Computed values

With r2SCAN+U, we obtain for zinc iron fluoride (ZnFeF5) [#14] a bulk modulus of 27 GPa.